Simulation summary

Measurements on GeS (Pnma) find a band gap of 1.8 eV (300 K).
Q: What does GW (G0W0 from PBE) give for alpha-germanium monosulfide?
A: The theoretical electronic band gap is 1.65 eV.

Task: estimate the HSE06 result for Ga3NP2 (P63mc) (on the lattice of Al3NP2).
Answer: theoretical electronic band gap 0.00 eV

Q: What does HSE06 give for Sc3Zn2Sn (P4/mmm)?
A: The theoretical electronic band gap is 0.00 eV.

Q: What does LDA give for In2Al3P4Sb (R3m)?
A: The theoretical electronic band gap is 0.51 eV.

Task: estimate the PBEsol result for Gd2B (R-3m).
Answer: theoretical electronic band gap 0.00 eV

Q: What does LDA give for VIrPd (P63/mmc)?
A: The theoretical electronic band gap is 0.00 eV.

Q: What does HISS give for Ti3Sn (Pmmn) (on the lattice of Ti3Al)?
A: The theoretical electronic band gap is 0.00 eV.

Q: What does WC give for PtZn3 (P-6m2)?
A: The theoretical electronic band gap is 0.00 eV.

Q: What does AM05 give for ordered PbS0.75Se0.25 (C2/m)?
A: The theoretical electronic band gap is 0.29 eV.

Q: What does OFR2 give for Zr2InN (R-3m)?
A: The theoretical electronic band gap is 0.00 eV.

Task: estimate the HISS result for Sn3GeSi (R3m).
Answer: theoretical electronic band gap 0.28 eV

Task: estimate the MN12-SX result for SrMg2Bi2 (I4/mmm).
Answer: theoretical electronic band gap 0.74 eV